First-principles data

bare (001) surface of C54-TiSi2, N atom (bonded to 2 C and Ta) of intact adsorbed Ta(NtBu)(NEt2)3, 0.64 nm⁻² coverage
functional: r²SCAN ΔSCF on r²SCAN+rVV10 geometries
remark: not checked against measurements; the thin slab distorts; the surface is metastable, as it has a lower form; partly dissociated, with a bond stretched by over 18%; at best metastable, as a reacted form is lower; a bond of the surface opens; a charge-transfer final state, so the main line may lie higher
core-level N 1s binding-energy shift (relative to N bonded to 2 C and Ta in gaseous Ta(NtBu)(NEt2)3, after adding the adsorbate-free surface's work function): -1.08 eV
final-state (screening) part of the N 1s shift (relative to N bonded to 2 C and Ta in gaseous Ta(NtBu)(NEt2)3, after adding the adsorbate-free surface's work function): -1.96 eV